Simulation summary

- Ga5AlN3P3 (Cm), neutral vacancy on the Ga sublattice (VGa) (next to 3 N and 1 P), 36-atom cell, from the pure elements: AM05 (remark: doubtful: it includes the strain energy of another functional's geometry) defect formation enthalpy ΔH_f 4.13 eV
- CaYAuSn (110) surface (F-43m), 12.9 Å film: optB88-vdW electronic density of states near the Fermi level (within about 0.2 eV) 0.391 states/eV per atom
- B3AlNP3 (Amm2): MACE-MPA-0 (machine-learned potential) B_0 117 GPa
- V4Mo (0001) surface (R-3m), 17.4 Å film: LDA (VWN) electronic density of states near the Fermi level (within about 0.2 eV) 1.521 states/eV per atom
- Ba2NiCu (R3m): DFT-HSE06 (remark: doubtful: it includes the strain energy of another functional's geometry) ΔH_f -0.02 eV/atom
- LaRhSi3 (I4mm), neutral La vacancy, 25-atom cell, from the pure elements: DFT-r2SCAN defect formation enthalpy ΔH_f 4.67 eV
- MgTi2Ir2, (101) film, about 11 Å thick (on the ordered crystal's own axes), with Co for the outermost Ir: optPBE-vdW vacuum work function 3.92 eV
- ordered In0.625Ga0.375Se0.875S0.125 (P1), neutral In interstitial (In_i), 32-atom cell: rVV10 calculated widest band gap in the vicinity of the Fermi level 0.369 eV, calculated E_LUMO − E_HOMO 0.000 eV
- ZrNb2N (101) surface (P4/nmm), 9.4 Å film: r2SCAN+SOC (remark: doubtful: it includes the strain energy of another functional's geometry) surface energy per unit area 2.46 J/m^2
- CaF2 (Fm-3m), Pd substituting for Ca (PdCa), 1 in 8: DFT-HSE06 calculated E_LUMO − E_HOMO 3.859 eV, total spin moment per cell 2 μB, maximum spin magnetic moment on a single atom 1.633 μB
- MnFe2Ni2 (110) surface (P4/mmm), 6.9 Å film: DFT-r2SCAN mean distance to the closest neighbouring atom 2.439 Å, separation of the film's two opposite outermost atomic planes 6.229 Å, separation of the closest pair of atoms 2.361 Å
- SrLa3Au4 (P4/mmm), neutral vacancy on the La sublattice (VLa) (site 3 of 3), 32-atom cell: DFT-HSE06 electronic density of states near the Fermi level (within about 0.4 eV) 0.649 states/eV per atom